formula & theory & remark & calculated insulator band gap [eV] \\
\hline
interface between Hf$_2$P$_2$O$_9$ and GaN & dielectric-dependent PBE0 & a learned potential made the glass & 8.319 \\
interface between Hf$_{0.6}$La$_{0.4}$O$_{1.8}$ and monolayer MoTe$_2$ & dielectric-dependent PBE0 & a learned potential made the glass; this method failed its lab check & 5.834 \\
amorphous Ta0.7Si0.3O2.35 on monolayer MoS2 & dielectric-dependent PBE0 & a learned potential made the glass; this method failed its lab check & 6.186 \\
interface between Y$_{0.9}$Si$_{0.1}$O$_{1.55}$ and GaSb & dielectric-dependent PBE0 & a learned potential made the glass; this method failed its lab check & 6.024 \\
amorphous Ta0.9In0.1O2.4 on GaN & dielectric-dependent PBE0 & a learned potential made the glass & 5.509 \\
interface between Al$_{0.6}$Ti$_{0.4}$O$_{1.7}$ and 4H-SiC & dielectric-dependent PBE0 & a learned potential made the glass & 5.855 \\
interface between GeO$_2$ and Si$_3$Ge & dielectric-dependent PBE0 & a learned potential made the glass; this method failed its lab check & 6.645 \\
interface between Ti$_{0.6}$Ca$_{0.4}$O$_{1.6}$ and monolayer MoS$_2$ & dielectric-dependent PBE0 & a learned potential made the glass; this method failed its lab check & 5.488 \\